Calculated properties

Q: What does B2GP-PLYP-D3(BJ)//ωB97X-D3(BJ) give for gaseous ZrCl(NH2) (name: amidochlorozirconium) (remark: the singlet is spin-contaminated, so the true gap may differ much; a ground state's spin is unsure)?
A: The singlet energy relative to the triplet (without ZPE) is 0.09 eV.